Simulation summary

* single quintuple layer of Ga2SSe2 in the α-In2Se3 type with S-Ga-Se-Ga-Se atomic sheets from the bottom, the polar form is the one with its fourfold metal below, uniform polarization reversal at fixed lattice, at the transition state: r²SCAN+rVV10 (remark: not checked against measurements) d_min(Ga–S) for Ga with CN = 6 2.35 Å, max. Ga-S distance (Ga CN = 6) 2.41 Å, d_min(Ga–Se) for Ga with CN = 6 2.39 Å, max. Ga-Se distance (Ga CN = 6) 3.20 Å, d_min(Ga–Se) for Ga with CN = 4 2.31 Å, max. Ga-Se distance (Ga CN = 4) 2.45 Å